Simulation summary

At the r²SCAN+rVV10 level, HCl/Si(100) at a coverage of 5.1 HCl per nm², starting from the clean p(2×2) buckled-dimer surface (1.18 nm² cell) (remark: a rebuilt layer, which a real surface needn't reach; from a provisional projection) shows an average H–Si ICOHP of added H bonded to 1 Si of -6.05 eV and a mean ICOBI per H–Si bond, added H with 1 Si neighbors of 0.92.
According to r²SCAN+rVV10, originally adsorbate-free NiSi(010) (space group setting Pnma, shortest cell edge b) after an uptake of 7.1 H atoms/nm² (1.13 nm² cell) (remark: a rebuilt layer, which a real surface needn't reach; from a provisional projection; the starting surface has a lower form) has an average H–Si ICOHP of added H bonded to 1 Si of -5.92 eV and a mean ICOBI per H–Si bond, added H with 1 Si neighbors of 0.85.